Ba₃GeO (Pm-3m) was studied in r2SCAN meta-GGA, where its enthalpy of formation equals -1.5 eV per atom.